## indium zinc oxide (amorphous, 2 In per 1 Zn), O atom (bonded to 1 In and 2 Zn; 3.78 Å from the defect) at interstitial H (charge +1; as a hydroxyl; nearest metals Zn at 2.3 Å, In at 2.6 Å, In at 2.7 Å, In at 2.7 Å and In at 2.8 Å)
HSE06 on r²SCAN geometries results
remark: such values missed their lab check; a learned potential made the glass; the structure isn't a minimum in HSE06
C_Q (e²qQ/h) of ¹⁷O: 4.64 MHz

## interstitial H in amorphous In-Ga-Zn oxide (In:Ga:Zn = 4:1:1), 174-atom sample no. 6
r²SCAN + transition-state theory results
remark: a learned potential made the glass; the activation energy is too high, to judge by measurements
common logarithm of the pre-exponential diffusion constant D₀ in cm² s⁻¹, charge state +1, 100 to 400 °C: -0.4

## near-interface O interstitial in HfO2/Si(001), lower Si(001)/HfO2 interface 2, 0.9 Å into the Si, charge 0 bonded to 2 Si, charge -2 bonded to 2 Si
DFT-HSE06 results
remark: one site in one model; its rebonding leaves an atom further out short of a bond
net magnetic moment (spin only) in charge state -1: 1 μ_B
nearest-neighbour distance of the O atom (O–Si), q = -1: 1.700 angstrom
Q(O) from IAO analysis, charge state -1: -0.95 e
largest atomic Hirshfeld spin population, on Si, charge state -1: 0.27 μ_B

## breaking of the Al-O bond in a cluster model of Al2O3, AlF2(H2O)-OAl(OH)2(H2O), on reaction with F⁻ in the aqueous phase, microsolvated by 3 extra waters, 1 mol/L etchant, metal binds the entering ligand first
PBE0-D3(BJ)/SMD//B3LYP-D4 results
remark: this method missed its lab check; includes the metal's uptake of water; the metal may hold too few waters; forms with a further bridge, which can be much lower, were left out
free energy of the pre-reaction complex with respect to the isolated reactants at 25 °C: -18.0 kJ mol⁻¹